r2SCAN+rVV10 predicts that Mo(110) under 3% of biaxial tension has a first moment of the d-projected DOS of top-layer Mo, relative to the Fermi level of -0.19 eV.